Relaxed structures from a DFT study of interstitial N at the C core of the basal 30° Shockley partial in SiC (P63mc)

They can include metastable forms and reference structures, such as a clean host or a free molecule. Learned potentials proposed many of the starting structures, and made any amorphous part.

The defect in the dipole's cell (C448NSi448, net moment 1 μB), relaxed in r2SCAN:
897
Lattice="19.1785 -20.1684 -0.681 18.2296 20.1684 0.7312 0 0 12.3107" pbc="T T T"
C 15.36 -0.331 0.044
C 19.053 -2.834 0.141
Si 20.818 -2.199 0.12
C 10.036 -0.482 0.137
C 17.27 -17.956 0.196
Si 20.837 -17.331 0.203
C 20.898 -5.353 0.233
Si 19.106 -4.729 0.216
C 13.721 -2.852 0.241
C 24.433 -2.8 0.177
Si 15.476 -2.219 0.165
Si 26.209 -2.137 0.192
C 15.553 -15.434 0.285
C 20.888 -15.441 0.253
Si 19.114 -14.808 0.261
C 19.142 -12.913 0.289
C 24.5 -12.923 0.317
Si 15.585 -12.286 0.321
Si 20.926 -12.289 0.291
C 15.592 -10.401 0.318
C 20.933 -10.398 0.299
Si 17.369 -9.77 0.296
Si 22.715 -9.762 0.321
C 12.035 -7.888 0.346
C 17.36 -7.877 0.275
C 22.707 -7.861 0.313
Si 15.58 -7.257 0.288
Si 20.919 -7.244 0.277
C 15.556 -5.371 0.255
Si 13.774 -4.746 0.292
Si 24.474 -4.696 0.272
C 13.806 -12.902 0.36
C 10.259 -10.388 0.422
C 26.289 -10.403 0.384
Si 12.038 -9.77 0.368
Si 10.26 -7.274 0.405
Si 26.286 -7.211 0.39
C 10.258 -5.396 0.407
C 26.282 -5.299 0.355
Si 10.206 -2.325 0.405
Si 28.071 -9.768 0.451
C 28.067 -7.855 0.476
Si 8.479 -4.805 0.522
Si 29.896 -4.698 0.543
C 31.674 -5.35 0.598
C 8.475 -2.951 0.609
C 29.94 -2.801 0.603
C 3.218 -2.844 0.685
Si 4.996 -2.219 0.678
Si 31.754 -2.191 0.692
C 5.072 -0.323 0.787
C 31.88 -0.297 0.84
Si 3.324 0.313 0.799
Si 35.421 0.321 0.845
Si 30.143 0.345 0.91
C 3.429 2.204 0.885
Si 8.565 0.278 0.986
C 8.816 2.138 1.045
C 30.203 2.243 1.024
Si 7.03 2.806 0.965
Si 33.74 2.846 0.963
C 7.082 4.696 1.008
Si 5.299 5.344 0.973
Si 7.111 7.861 1.043
Si 28.481 2.972 1.139
Si 10.693 5.291 1.125
Si 32.018 5.376 1.067
C 10.688 7.208 1.125
C 12.492 4.676 1.249
C 28.491 4.828 1.16
Si 26.711 5.422 1.237
C 26.71 7.299 1.229
Si 12.472 7.851 1.203
Si 28.489 7.907 1.169
C 12.464 9.752 1.214
Si 24.928 10.401 1.226
C 24.93 12.283 1.223
Si 12.473 12.923 1.249
C 24.999 2.253 1.31
Si 12.51 2.776 1.337
C 17.865 4.725 1.348
C 23.183 4.754 1.316
Si 16.077 5.348 1.316
Si 21.406 5.373 1.335
C 16.053 7.244 1.277
C 21.385 7.265 1.305
Si 17.828 7.875 1.299
Si 23.155 7.897 1.282
C 17.818 9.765 1.291
C 23.151 9.777 1.266
Si 14.249 10.389 1.26
Si 19.597 10.399 1.293
C 14.253 12.29 1.283
C 19.604 12.292 1.304
Si 17.828 12.915 1.312
Si 23.158 12.906 1.276
C 17.853 14.805 1.346
C 23.173 14.786 1.314
Si 16.081 15.438 1.344
Si 21.41 15.431 1.349
Si 25.075 0.353 1.431
C 14.329 2.185 1.404
C 19.705 2.215 1.416
Si 17.916 2.835 1.412
Si 23.225 2.865 1.364
C 16.132 17.334 1.406
Si 17.922 17.964 1.428
C 18.049 -0.323 1.546
C 23.344 -0.297 1.516
Si 19.802 0.32 1.516
C 18.002 19.86 1.507
C 12.628 -0.359 1.64
Si 14.425 0.292 1.564
C 19.931 -17.957 1.728
Si 18.166 -17.327 1.744
C 16.389 -2.846 1.703
C 21.732 -2.823 1.682
Si 18.147 -2.211 1.663
Si 23.502 -2.181 1.68
C 18.215 -15.438 1.795
Si 16.446 -14.804 1.823
Si 21.789 -14.811 1.803
C 21.818 -12.913 1.83
Si 18.252 -12.289 1.832
C 18.261 -10.401 1.834
Si 20.039 -9.767 1.834
C 14.697 -7.882 1.837
C 20.031 -7.871 1.818
Si 18.248 -7.252 1.807
C 18.225 -5.364 1.766
C 23.583 -5.334 1.813
Si 16.44 -4.739 1.774
Si 21.784 -4.718 1.766
C 27.208 -2.721 1.812
Si 12.818 -2.238 1.784
C 16.471 -12.911 1.851
Si 12.925 -12.274 1.909
Si 23.605 -12.291 1.853
C 12.929 -10.397 1.899
C 23.61 -10.395 1.868
Si 14.704 -9.771 1.86
Si 25.394 -9.759 1.913
C 25.389 -7.847 1.918
Si 12.917 -7.268 1.873
Si 23.599 -7.23 1.857
C 12.899 -5.384 1.852
Si 11.119 -4.769 1.944
Si 27.192 -4.654 1.901
Si 9.366 -9.772 1.969
C 9.365 -7.894 1.952
Si 7.588 -7.283 2.028
Si 28.966 -7.223 2.033
C 11.073 -2.863 1.964
C 7.592 -5.414 2.064
C 28.976 -5.317 2.05
Si 5.834 -4.756 2.122
Si 29.052 -2.159 2.143
Si 32.582 -4.722 2.162
C 5.86 -2.861 2.196
C 32.632 -2.825 2.23
Si 7.638 -2.266 2.184
Si 2.345 -2.208 2.234
Si 34.431 -2.2 2.272
C 2.416 -0.312 2.316
Si 0.664 0.32 2.33
Si 27.636 0.551 2.345
C 7.719 -0.374 2.441
C 34.52 -0.305 2.372
Si 5.969 0.292 2.358
Si 32.762 0.33 2.405
Si 4.332 2.827 2.447
C 29.274 -0.293 2.454
C 6.106 2.183 2.472
C 32.845 2.22 2.497
C 4.389 4.719 2.497
Si 31.093 2.862 2.565
C 9.789 4.653 2.638
C 31.126 4.751 2.612
Si 7.997 5.315 2.57
C 8.007 7.225 2.589
C 27.62 2.37 2.702
Si 9.773 2.741 2.65
Si 29.371 5.419 2.691
C 29.377 7.297 2.699
Si 9.793 7.85 2.654
C 9.788 9.756 2.679
Si 11.57 10.393 2.744
Si 25.852 2.919 2.82
C 25.828 4.792 2.794
Si 13.395 5.326 2.788
Si 24.055 5.397 2.84
C 13.375 7.229 2.755
C 18.722 7.255 2.844
C 24.044 7.283 2.818
Si 15.155 7.865 2.805
Si 20.494 7.884 2.842
Si 25.819 7.905 2.774
C 15.144 9.758 2.805
C 20.486 9.77 2.829
C 25.817 9.779 2.757
Si 16.926 10.394 2.828
Si 22.263 10.401 2.811
C 11.57 12.301 2.772
C 16.932 12.291 2.845
C 22.268 12.289 2.817
Si 15.153 12.915 2.832
Si 20.496 12.914 2.845
C 11.598 2.134 2.884
C 22.358 2.23 2.921
Si 15.238 2.821 2.929
Si 20.579 2.847 2.94
C 15.191 4.711 2.854
C 20.529 4.736 2.885
Si 18.747 5.361 2.879
C 15.178 14.808 2.866
C 20.516 14.801 2.881
Si 18.749 15.436 2.896
C 26.054 -0.247 2.985
Si 22.447 0.335 3.034
C 17.037 2.205 2.958
C 18.793 17.33 2.957
C 15.399 -0.337 3.09
C 20.701 -0.312 3.073
Si 17.147 0.309 3.061
C 19.053 -2.835 3.217
Si 15.494 -2.224 3.231
Si 20.816 -2.199 3.197
C 17.269 -17.955 3.274
Si 20.83 -17.33 3.282
C 20.885 -15.439 3.332
Si 19.112 -14.807 3.34
C 15.567 -5.379 3.33
C 20.898 -5.354 3.311
Si 19.107 -4.729 3.293
Si 24.48 -4.689 3.35
C 13.748 -2.872 3.302
C 24.449 -2.787 3.254
Si 26.237 -2.117 3.276
Si 11.775 0.246 3.26
C 15.553 -15.433 3.362
C 13.807 -12.903 3.438
C 19.141 -12.912 3.367
C 24.5 -12.921 3.395
Si 15.586 -12.288 3.397
Si 20.925 -12.288 3.369
C 15.594 -10.404 3.394
C 20.933 -10.397 3.377
Si 12.038 -9.776 3.445
Si 17.371 -9.772 3.374
Si 22.715 -9.763 3.4
C 12.035 -7.896 3.424
C 17.365 -7.88 3.352
C 22.707 -7.862 3.392
Si 15.586 -7.263 3.365
Si 20.919 -7.244 3.356
C 26.283 -5.299 3.431
Si 13.788 -4.762 3.366
C 10.257 -10.39 3.5
C 26.289 -10.402 3.462
Si 28.072 -9.766 3.528
Si 10.254 -7.294 3.481
Si 26.286 -7.21 3.467
C 10.248 -5.427 3.488
C 28.068 -7.854 3.553
Si 8.477 -4.801 3.599
Si 29.894 -4.699 3.626
Si 10.226 -2.326 3.602
C 31.673 -5.35 3.676
C 8.473 -2.931 3.686
C 29.936 -2.803 3.693
C 3.212 -2.846 3.759
Si 4.987 -2.221 3.753
Si 31.749 -2.187 3.777
C 5.045 -0.326 3.857
C 31.861 -0.293 3.936
Si 3.306 0.315 3.87
Si 35.421 0.322 3.923
Si 8.575 0.263 3.966
Si 30.103 0.353 4.005
C 3.418 2.206 3.966
Si 7.028 2.807 4.046
Si 33.739 2.847 4.04
C 8.809 2.143 4.12
C 30.205 2.241 4.108
C 7.08 4.698 4.086
Si 5.297 5.346 4.051
Si 32.019 5.375 4.145
Si 7.111 7.863 4.122
C 10.212 -0.513 4.169
Si 28.475 2.928 4.226
C 28.487 4.804 4.242
Si 10.703 5.302 4.2
C 10.693 7.215 4.202
Si 28.488 7.907 4.246
C 12.505 4.689 4.32
Si 26.713 5.416 4.315
C 26.71 7.295 4.307
Si 12.475 7.854 4.279
C 12.466 9.754 4.292
C 23.149 9.775 4.344
Si 14.25 10.39 4.338
Si 24.926 10.397 4.306
C 24.928 12.277 4.305
Si 12.473 12.923 4.326
C 24.999 2.262 4.385
Si 12.542 2.795 4.406
Si 23.225 2.866 4.439
C 17.867 4.725 4.424
C 23.182 4.754 4.393
Si 16.079 5.349 4.392
Si 21.405 5.373 4.413
C 16.053 7.245 4.354
C 21.384 7.264 4.383
Si 17.829 7.876 4.377
Si 23.154 7.896 4.359
C 17.819 9.765 4.369
Si 19.597 10.398 4.371
C 14.254 12.291 4.361
C 19.604 12.292 4.382
Si 17.828 12.915 4.39
Si 23.158 12.907 4.353
C 17.852 14.804 4.425
C 23.172 14.79 4.389
Si 16.081 15.438 4.421
Si 21.407 15.43 4.426
Si 25.113 0.37 4.492
C 14.363 2.19 4.474
C 19.708 2.216 4.493
Si 17.921 2.836 4.487
C 16.132 17.334 4.484
Si 17.92 17.964 4.506
C 18.055 -0.321 4.623
C 23.363 -0.288 4.577
Si 14.545 0.294 4.623
Si 19.804 0.32 4.594
C 18 19.86 4.587
Si 18.151 -2.21 4.74
C 12.854 -0.374 4.694
C 19.929 -17.958 4.809
Si 18.165 -17.328 4.823
C 18.228 -5.366 4.844
Si 21.785 -4.716 4.842
C 16.396 -2.847 4.779
C 21.734 -2.82 4.757
Si 12.882 -2.269 4.849
Si 23.506 -2.173 4.752
C 18.215 -15.438 4.874
Si 16.446 -14.805 4.902
Si 21.788 -14.81 4.881
C 16.471 -12.912 4.93
C 21.818 -12.913 4.908
Si 18.252 -12.289 4.911
Si 23.606 -12.293 4.932
C 18.261 -10.402 4.913
C 23.611 -10.396 4.947
Si 14.709 -9.779 4.938
Si 20.04 -9.768 4.913
C 14.709 -7.897 4.915
C 20.032 -7.872 4.896
Si 12.933 -7.292 4.95
Si 18.25 -7.254 4.885
Si 23.599 -7.23 4.933
C 12.933 -5.426 4.927
C 23.584 -5.334 4.888
Si 16.444 -4.741 4.851
C 27.198 -2.731 4.893
Si 12.925 -12.275 4.987
C 12.93 -10.398 4.978
Si 9.365 -9.775 5.049
Si 25.395 -9.759 4.991
C 9.363 -7.899 5.035
C 25.389 -7.847 4.996
Si 11.159 -4.846 5.007
Si 27.189 -4.657 4.979
C 11.177 -3.017 5.006
Si 7.588 -7.282 5.106
Si 28.966 -7.225 5.111
C 7.59 -5.41 5.139
C 28.974 -5.321 5.129
Si 5.829 -4.757 5.198
Si 32.583 -4.723 5.239
Si 7.605 -2.255 5.24
Si 29.023 -2.147 5.222
C 5.843 -2.869 5.27
C 32.637 -2.828 5.306
Si 2.346 -2.208 5.313
Si 34.434 -2.201 5.349
C 7.607 -0.364 5.392
C 2.421 -0.313 5.4
C 34.527 -0.306 5.448
Si 0.665 0.319 5.411
Si 5.92 0.301 5.42
C 29.163 -0.262 5.515
Si 32.774 0.331 5.475
C 6.097 2.188 5.547
Si 4.329 2.833 5.526
C 32.849 2.221 5.575
Si 31.097 2.864 5.64
C 4.388 4.722 5.574
Si 8.006 5.312 5.644
Si 9.809 2.741 5.696
C 9.803 4.656 5.708
C 31.127 4.752 5.689
C 8.011 7.224 5.666
Si 9.795 7.854 5.731
C 27.592 2.373 5.776
Si 29.372 5.422 5.761
C 13.377 7.232 5.833
C 29.378 7.298 5.774
C 9.788 9.758 5.756
C 25.816 9.777 5.836
Si 11.571 10.394 5.822
C 11.57 12.301 5.85
C 10.266 -0.523 5.91
C 11.652 2.152 5.935
Si 25.838 2.929 5.895
C 15.196 4.715 5.933
C 25.822 4.798 5.874
Si 13.401 5.33 5.867
Si 24.051 5.4 5.918
C 18.722 7.255 5.922
C 24.042 7.283 5.896
Si 15.156 7.866 5.883
Si 20.494 7.884 5.92
Si 25.818 7.903 5.852
C 15.145 9.759 5.882
C 20.486 9.77 5.908
Si 16.927 10.394 5.906
Si 22.263 10.402 5.889
C 16.932 12.291 5.923
C 22.268 12.29 5.895
Si 15.154 12.915 5.91
Si 20.495 12.914 5.923
C 15.179 14.807 5.944
C 25.948 -0.284 6.041
C 17.048 2.207 6.038
C 22.361 2.23 6
Si 15.251 2.826 6.006
Si 20.58 2.847 6.019
C 20.529 4.736 5.963
Si 18.747 5.36 5.958
C 20.516 14.801 5.959
Si 18.749 15.436 5.974
C 18.793 17.331 6.036
Si 22.458 0.336 6.105
Si 27.59 0.554 6.139
C 15.44 -0.334 6.184
C 20.708 -0.31 6.152
Si 11.903 0.258 6.153
Si 17.171 0.312 6.151
C 19.054 -2.833 6.297
C 24.432 -2.799 6.333
Si 15.512 -2.223 6.313
Si 20.819 -2.199 6.276
Si 26.208 -2.136 6.347
C 17.269 -17.956 6.353
Si 20.833 -17.331 6.361
C 15.552 -15.434 6.441
C 20.887 -15.441 6.41
Si 19.113 -14.808 6.418
C 19.142 -12.913 6.445
Si 20.926 -12.289 6.448
C 17.367 -7.882 6.431
Si 15.589 -7.265 6.443
Si 20.92 -7.244 6.433
C 15.574 -5.381 6.409
C 20.899 -5.353 6.389
Si 13.796 -4.768 6.442
Si 19.108 -4.729 6.372
Si 24.474 -4.696 6.428
C 13.772 -2.878 6.386
C 13.806 -12.903 6.517
C 24.504 -12.928 6.472
Si 15.586 -12.289 6.477
C 15.595 -10.406 6.475
C 20.933 -10.398 6.456
C 26.289 -10.403 6.54
Si 12.039 -9.777 6.525
Si 17.372 -9.773 6.453
Si 22.715 -9.763 6.478
C 12.037 -7.897 6.502
C 22.708 -7.861 6.469
Si 26.286 -7.211 6.546
C 26.281 -5.299 6.511
Si 10.274 -2.332 6.487
C 10.258 -10.391 6.58
Si 28.072 -9.767 6.606
C 28.068 -7.855 6.632
Si 10.254 -7.294 6.563
C 10.253 -5.43 6.562
Si 8.487 -4.787 6.662
Si 29.896 -4.698 6.699
C 8.501 -2.908 6.721
C 31.674 -5.35 6.754
C 3.215 -2.845 6.838
C 29.94 -2.801 6.759
Si 4.99 -2.22 6.83
Si 31.754 -2.191 6.848
Si 8.689 0.23 6.797
C 5.059 -0.327 6.946
C 31.88 -0.296 6.995
Si 3.317 0.313 6.958
Si 35.42 0.322 7.003
C 3.422 2.204 7.045
Si 30.142 0.345 7.066
Si 7.056 2.783 7.108
Si 33.739 2.846 7.119
Si 5.306 5.337 7.126
C 8.863 2.113 7.159
C 30.203 2.243 7.18
C 7.096 4.683 7.159
Si 32.018 5.375 7.223
Si 7.114 7.861 7.199
Si 28.48 2.972 7.295
C 28.491 4.828 7.316
Si 10.711 5.31 7.271
C 10.695 7.22 7.277
Si 28.488 7.905 7.325
C 12.509 4.691 7.398
Si 26.71 5.421 7.393
C 16.053 7.246 7.434
C 26.709 7.297 7.385
Si 12.477 7.857 7.357
Si 23.154 7.896 7.437
C 12.467 9.756 7.37
C 17.819 9.765 7.447
C 23.15 9.776 7.422
Si 14.251 10.391 7.416
Si 19.597 10.399 7.449
Si 24.927 10.399 7.384
C 14.254 12.291 7.439
C 24.929 12.281 7.384
Si 12.473 12.924 7.404
Si 23.158 12.908 7.431
C 14.368 2.193 7.548
C 24.999 2.253 7.466
Si 12.553 2.796 7.473
Si 23.224 2.865 7.521
C 17.866 4.726 7.505
C 23.183 4.753 7.472
Si 16.079 5.35 7.473
Si 21.405 5.372 7.492
C 21.384 7.264 7.461
Si 17.829 7.876 7.455
C 19.603 12.292 7.46
Si 17.828 12.915 7.468
C 17.852 14.805 7.503
C 23.173 14.791 7.468
Si 16.081 15.439 7.5
Si 21.409 15.431 7.504
Si 25.073 0.353 7.587
C 19.709 2.216 7.574
Si 17.921 2.837 7.569
C 16.131 17.334 7.563
Si 17.921 17.964 7.585
C 12.808 -0.361 7.721
C 18.06 -0.32 7.714
C 23.342 -0.297 7.673
Si 14.529 0.298 7.687
Si 19.808 0.321 7.679
C 18 19.859 7.669
C 21.73 -2.822 7.839
Si 18.153 -2.209 7.825
Si 23.501 -2.181 7.836
C 19.932 -17.959 7.887
Si 18.167 -17.329 7.901
C 18.228 -5.365 7.924
Si 16.445 -4.739 7.932
Si 21.783 -4.717 7.922
C 16.397 -2.845 7.866
Si 12.87 -2.25 7.906
C 18.216 -15.439 7.952
Si 16.447 -14.805 7.98
Si 21.795 -14.815 7.958
C 16.472 -12.912 8.008
C 21.821 -12.916 7.985
Si 18.253 -12.29 7.989
Si 23.609 -12.297 8.008
C 18.261 -10.402 7.992
C 23.612 -10.398 8.024
Si 14.706 -9.774 8.016
Si 20.04 -9.768 7.991
C 14.702 -7.887 7.992
C 20.032 -7.872 7.974
Si 12.924 -7.275 8.026
Si 18.25 -7.253 7.964
Si 23.599 -7.23 8.013
C 12.917 -5.398 8.002
C 23.583 -5.334 7.969
C 11.132 -2.91 8.04
C 27.207 -2.721 7.968
Si 12.925 -12.274 8.066
C 12.929 -10.397 8.057
Si 9.366 -9.771 8.128
Si 25.395 -9.76 8.069
C 9.364 -7.894 8.115
C 25.389 -7.848 8.074
Si 11.143 -4.787 8.068
Si 27.192 -4.654 8.056
Si 7.592 -7.271 8.182
Si 28.966 -7.223 8.189
C 7.601 -5.392 8.212
C 28.976 -5.318 8.206
Si 5.838 -4.75 8.272
Si 32.582 -4.722 8.318
C 5.87 -2.857 8.339
Si 7.65 -2.249 8.291
Si 29.052 -2.159 8.299
C 32.632 -2.825 8.386
Si 2.349 -2.208 8.391
Si 34.431 -2.201 8.428
C 7.779 -0.36 8.383
C 2.426 -0.313 8.48
C 34.52 -0.305 8.529
Si 0.67 0.319 8.49
Si 6.018 0.291 8.473
Si 27.635 0.551 8.5
C 29.274 -0.293 8.61
Si 32.762 0.33 8.561
C 6.127 2.175 8.613
Si 4.347 2.821 8.598
C 4.397 4.712 8.65
C 32.845 2.22 8.653
Si 9.822 2.768 8.745
Si 31.092 2.862 8.721
Si 8.007 5.308 8.719
C 8.01 7.22 8.743
C 9.807 4.667 8.775
C 31.126 4.751 8.768
Si 29.371 5.419 8.847
Si 9.795 7.849 8.809
C 9.789 9.755 8.835
C 27.62 2.369 8.858
C 25.828 4.792 8.95
Si 13.396 5.329 8.948
C 13.375 7.231 8.913
C 29.377 7.297 8.856
Si 25.819 7.904 8.93
C 25.817 9.778 8.914
Si 11.571 10.393 8.9
C 11.57 12.3 8.928
C 11.645 2.144 9.001
Si 25.852 2.919 8.976
C 15.191 4.713 9.014
C 20.528 4.736 9.042
Si 18.746 5.361 9.038
Si 24.055 5.397 8.995
C 18.721 7.255 9.001
C 24.044 7.282 8.973
Si 15.155 7.866 8.962
Si 20.494 7.884 8.998
C 15.145 9.759 8.961
C 20.486 9.77 8.985
Si 16.926 10.394 8.984
Si 22.262 10.402 8.966
C 16.932 12.291 9.001
C 22.267 12.289 8.971
Si 15.153 12.915 8.988
Si 20.495 12.915 9
C 15.178 14.808 9.022
C 20.517 14.802 9.036
N 10.387 -0.521 9.137
C 26.054 -0.247 9.14
C 17.039 2.207 9.118
C 22.357 2.23 9.079
Si 15.242 2.824 9.088
Si 20.577 2.848 9.099
Si 18.749 15.436 9.052
C 18.796 17.331 9.114
C 20.7 -0.311 9.237
Si 11.898 0.257 9.196
Si 17.148 0.311 9.233
Si 22.446 0.336 9.193
C 15.398 -0.33 9.268
C 17.27 -17.956 9.43
Si 20.84 -17.335 9.437
C 19.051 -2.833 9.379
C 24.449 -2.787 9.409
Si 15.492 -2.219 9.393
Si 20.815 -2.199 9.357
Si 26.237 -2.117 9.431
C 15.553 -15.434 9.518
C 20.891 -15.444 9.487
Si 19.115 -14.81 9.495
C 19.143 -12.914 9.523
C 24.505 -12.93 9.55
Si 20.927 -12.29 9.524
C 20.933 -10.399 9.533
Si 17.37 -9.771 9.53
C 17.363 -7.878 9.508
C 22.707 -7.863 9.547
Si 15.583 -7.259 9.521
Si 20.919 -7.244 9.512
C 15.564 -5.373 9.487
C 20.897 -5.353 9.468
Si 13.785 -4.751 9.521
Si 19.106 -4.728 9.452
Si 24.48 -4.689 9.505
C 13.743 -2.859 9.464
C 13.807 -12.903 9.594
Si 15.586 -12.287 9.554
C 15.593 -10.402 9.552
C 26.289 -10.404 9.617
Si 12.037 -9.769 9.602
Si 22.715 -9.764 9.555
C 12.034 -7.886 9.579
Si 10.255 -7.272 9.636
Si 26.286 -7.211 9.622
C 10.253 -5.394 9.632
C 26.284 -5.299 9.587
Si 10.264 -2.252 9.575
C 10.258 -10.386 9.657
Si 28.072 -9.768 9.683
C 28.068 -7.856 9.709
Si 8.487 -4.758 9.741
Si 8.965 0.275 9.702
C 31.673 -5.35 9.832
Si 29.894 -4.699 9.781
C 8.492 -2.858 9.814
C 29.936 -2.803 9.849
C 3.225 -2.842 9.911
Si 5.009 -2.223 9.903
Si 31.748 -2.187 9.932
C 5.112 -0.328 10.002
Si 3.345 0.31 10.023
C 31.86 -0.293 10.091
Si 35.423 0.321 10.079
C 3.435 2.2 10.118
Si 30.102 0.353 10.161
C 8.879 2.126 10.197
Si 7.067 2.768 10.173
Si 33.74 2.847 10.196
C 7.099 4.674 10.236
Si 5.31 5.332 10.204
C 30.205 2.241 10.264
Si 32.019 5.375 10.3
Si 7.114 7.859 10.276
Si 28.475 2.929 10.382
C 28.487 4.804 10.397
Si 10.699 5.296 10.359
C 10.69 7.21 10.36
Si 12.473 7.852 10.437
Si 28.488 7.909 10.403
C 12.465 9.753 10.448
C 24.999 2.262 10.54
C 12.498 4.684 10.478
C 23.183 4.755 10.549
Si 26.713 5.416 10.47
C 16.052 7.244 10.512
C 21.385 7.265 10.539
C 26.711 7.296 10.462
Si 17.828 7.875 10.533
Si 23.155 7.897 10.514
C 17.818 9.765 10.525
C 23.151 9.777 10.499
Si 14.249 10.389 10.494
Si 19.597 10.399 10.526
Si 24.928 10.402 10.46
C 14.253 12.29 10.516
C 19.603 12.292 10.538
C 24.93 12.284 10.457
Si 12.473 12.923 10.482
Si 17.828 12.915 10.546
Si 23.159 12.907 10.505
C 23.174 14.789 10.539
Si 25.114 0.37 10.647
C 14.345 2.191 10.632
Si 12.529 2.789 10.559
Si 17.914 2.835 10.649
Si 23.225 2.866 10.596
C 17.864 4.725 10.584
Si 16.075 5.347 10.553
Si 21.405 5.374 10.569
C 17.853 14.805 10.58
Si 16.082 15.438 10.577
Si 21.412 15.432 10.579
C 16.133 17.334 10.64
C 23.364 -0.288 10.734
C 19.703 2.215 10.653
Si 17.923 17.964 10.662
C 18.003 19.859 10.744
C 12.727 -0.348 10.826
C 18.039 -0.32 10.794
Si 14.475 0.297 10.784
Si 19.796 0.32 10.758
C 16.381 -2.841 10.946
C 21.735 -2.82 10.914
Si 18.142 -2.209 10.903
Si 23.507 -2.173 10.909
C 19.935 -17.96 10.962
Si 18.168 -17.33 10.977
C 18.217 -15.44 11.029
Si 21.793 -14.813 11.035
Si 18.246 -7.251 11.041
C 18.222 -5.363 11.002
C 23.584 -5.335 11.043
Si 16.436 -4.736 11.011
Si 21.785 -4.716 10.998
C 27.199 -2.731 11.048
Si 12.843 -2.235 10.999
Si 16.447 -14.805 11.057
C 16.472 -12.912 11.085
C 21.82 -12.915 11.062
Si 12.925 -12.272 11.142
Si 18.253 -12.289 11.066
Si 23.608 -12.295 11.085
C 12.929 -10.394 11.133
C 18.26 -10.401 11.069
C 23.612 -10.397 11.101
Si 14.704 -9.77 11.093
Si 20.039 -9.767 11.068
Si 25.395 -9.76 11.146
C 14.698 -7.882 11.069
C 20.03 -7.871 11.052
Si 12.92 -7.265 11.105
Si 23.599 -7.23 11.088
C 12.906 -5.385 11.082
Si 11.133 -4.766 11.149
Si 27.19 -4.657 11.134
C 11.102 -2.88 11.134
Si 9.368 -9.765 11.204
C 9.368 -7.883 11.189
C 25.389 -7.847 11.151
Si 7.591 -7.27 11.254
Si 28.966 -7.225 11.267
C 7.597 -5.393 11.284
C 28.974 -5.322 11.284
C 8.998 -0.397 11.337
Si 5.825 -4.766 11.352
Si 32.584 -4.723 11.394
C 5.835 -2.888 11.426
Si 7.599 -2.299 11.445
Si 29.023 -2.147 11.377
C 32.637 -2.828 11.461
Si 2.356 -2.209 11.466
Si 34.434 -2.201 11.504
C 2.439 -0.313 11.548
C 34.527 -0.306 11.603
Si 0.676 0.318 11.562
Si 5.98 0.302 11.577
Si 32.774 0.331 11.63
C 29.163 -0.262 11.671
C 6.128 2.187 11.692
C 32.849 2.221 11.73
Si 4.346 2.827 11.674
C 4.394 4.717 11.728
Si 31.097 2.864 11.795
C 31.127 4.752 11.845
Si 8.001 5.306 11.799
C 8.008 7.219 11.821
C 7.611 -0.455 11.857
C 27.592 2.373 11.931
Si 9.785 2.715 11.854
C 9.787 4.637 11.865
Si 29.372 5.422 11.916
C 29.378 7.298 11.929
Si 9.792 7.848 11.888
C 9.787 9.754 11.913
C 25.823 4.799 12.029
Si 13.389 5.322 12.028
C 13.373 7.226 11.991
Si 15.153 7.864 12.039
Si 25.819 7.906 12.006
C 15.143 9.757 12.038
C 25.818 9.782 11.99
Si 11.57 10.392 11.978
Si 22.263 10.403 12.043
C 11.57 12.3 12.005
C 22.269 12.291 12.049
C 11.609 2.147 12.092
Si 25.838 2.93 12.05
C 15.186 4.71 12.093
C 20.529 4.736 12.119
Si 18.747 5.36 12.114
Si 24.052 5.402 12.073
C 18.722 7.255 12.078
C 24.044 7.286 12.051
Si 20.495 7.884 12.075
C 20.487 9.77 12.063
Si 16.925 10.393 12.062
C 16.932 12.29 12.078
Si 15.153 12.915 12.066
Si 20.496 12.915 12.077
C 15.179 14.807 12.099
C 20.519 14.803 12.113
Si 18.751 15.437 12.129
C 25.949 -0.284 12.196
C 17.028 2.205 12.198
C 22.361 2.23 12.155
Si 15.227 2.819 12.17
Si 20.579 2.847 12.175
C 18.799 17.332 12.19
C 20.708 -0.312 12.307
Si 11.748 0.257 12.322
Si 17.125 0.31 12.314
Si 22.458 0.336 12.26
Si 27.591 0.555 12.294
